Simulation summary

DFT-LDA predicts that a (100)-oriented tetragonal Mg2ScZn surface (No. 139) (4.5 Å film) has an E_vac − EF of 3.79 eV.

r2SCAN meta-GGA predicts that a (110)-oriented cubic SrLaAuGe surface (No. 216) (7.9 Å film) has an E_vac − EF of 3.03 eV.

r2SCAN meta-GGA predicts that a (100)-oriented tetragonal SrCu2AsSb surface (No. 129) (6.6 Å film) has an E_vac − EF of 4.08 eV.

GGA-PBEsol gives a (010)-oriented orthorhombic Ti2CrCN2 surface (No. 71) (8.3 Å film) an E_vac − EF of 3.74 eV.

optB86b-vdW predicts that a freestanding sheet of trigonal HfSTe (No. 156) (1 layer) has an E_vac − EF of 4.82 eV.

r2SCAN meta-GGA gives the (10-10) surface of Sn3BiTe4 (R-3m) (6.6 Å film) an E_vac − EF of 4.11 eV.

r2SCAN meta-GGA predicts that a thin (10-10)-oriented layer of Ca6PdBi2 (about 7 Å thick (on the ordered crystal's own axes), with Y for the outermost Ca) has an E_vac − EF of 3.18 eV.

HISS predicts that the (001) surface of Sc2ZnN (Cmcm) (6.6 Å film) has an E_vac − EF of 3.40 eV.

EV93 predicts that a (010)-oriented monoclinic Au6Ag5Sn surface (No. 12) (4.4 Å film) has an E_vac − EF of 3.87 eV.

GGA-PBEsol predicts that a (311)-oriented L12 Fe3Ga surface (6.5 Å film) has an E_vac − EF of 4.41 eV.

HSE06 hybrid DFT gives a (111)-oriented cubic Ni8N surface (No. 225) (4.1 Å film) (remark: doubtful: the cells may be in different spin or electronic states, so their differences needn't come from the stated change) an E_vac − EF of 4.45 eV.

HSE06 hybrid DFT gives a (10-10)-oriented trigonal NiAuIn2 surface (No. 164) (7.2 Å film) (remark: doubtful) an E_vac − EF of 3.91 eV.